Simulation summary

* SrP₂ in P2₁/c, Pb replacing P (Pb_{P}) (site 1 of 3), 1 out of 24: r²SCAN unit-cell parameter a 6.200 Å, b 12.02 Å, unit-cell edge length c 7.556 Å, mean distance between the dopant and its 2 nearest neighbours 2.621 Å, volume change per atom 2.264 %
* alpha-Sn in Fd-3m: r²SCAN unit-cell parameter a 6.567 Å; vs measured: a = 6.49 Å (α (grey, cubic))